{"formula": "monoclinic TiS₃(10-1) on tetragonal SnO₂(110)", "xc": "r²SCAN+rVV10 with HSE06 band edges", "valence band offset (TiS₃ relative to SnO₂) [eV]": 3.08, "conduction band offset (TiS₃ relative to SnO₂) [eV]": 1.32}